Computed values

r²SCAN shifted to the HSE06 gap run on NdAl3(BO3)4 (neodymium aluminum borate) in C2/c finished: n (λ = 589 nm, E at 30° to c) = 1.70, index of refraction for b-polarized light (589 nm) = 1.76, n(589 nm) at 43° from the a axis = 1.77 [experimental value: NdAl3(BO3)4 (huntite, R32): refractive index = 1.79 (in the basal plane)]